Simulation summary

Crystal	Symmetry	System	Method	Result
BaVO2S	Pmm2, orthorhombic	-	DFT-r2SCAN	average DOS within approximately ±0.2 eV of the Fermi level 0.240 states/eV per atom; electron spin polarization in an energy window around EF 98.55 %; largest atomic spin magnetic moment 1.002 Bohr magnetons
D022 TaPd3	I4/mmm	-	revTPSS	average DOS within approximately ±0.2 eV of the Fermi level 0.368 states/eV per atom; ⟨vF⟩ 5.208 10⁵ m/s
Ag2I3	R-3c, rhombohedral	under 8 GPa	DFT-r2SCAN	average DOS within approximately ±0.2 eV of the Fermi level 0.781 states/eV per atom
VGe2Sb	R3m	-	RPBE	average DOS within approximately ±0.2 eV of the Fermi level 0.872 states/eV per atom; ⟨vF⟩ 2.310 10⁵ m/s